Simulation summary

compound	symmetry	system	functional	result
V3Ni	Pm-3n	Sb substituting for Ni, 25% Sb	BLYP	density of states within about 0.4 eV of the Fermi level 1.409 states/eV per atom
BaPd2PSb	I4/mmm	-	r²SCAN+SOC	density of states within about 0.4 eV of the Fermi level 0.413 states/eV per atom
MgIn5Se8	I-4m2, no. 119	N(i)^0 defect, 28-atom supercell	HSE06 hybrid DFT	density of states within about 0.4 eV of the Fermi level 0.114 states/eV per atom
Ba2SrPd4Sn3	P-4m2	-	r2SCAN meta-GGA	density of states within about 0.4 eV of the Fermi level 0.579 states/eV per atom
ordered CaRhSn0.25Si0.5Ge0.25N	Pm, no. 6	-	HSE06 hybrid DFT	density of states within about 0.4 eV of the Fermi level 0.145 states/eV per atom; energy of mixing from Ca2Rh2SiGeN2 and Ca2Rh2SnSiN2 in the P21/m structure 3.824 meV/atom
Sc3S4	P-1, no. 2	P(S) defect (4-fold site), substituted fraction x = 1/16	rVV10	density of states within about 0.4 eV of the Fermi level 0.284 states/eV per atom
Sc3Ru2Pt	P-3m1, no. 164	Ni(Pt) defect, substituted fraction x = 1/6	r²SCAN+SOC	density of states within about 0.4 eV of the Fermi level 0.403 states/eV per atom
Ba2CuN2	I4/mmm, no. 139	V(Cu)^0 defect, 25-atom supercell	HSE06 hybrid DFT	density of states within about 0.4 eV of the Fermi level 0.628 states/eV per atom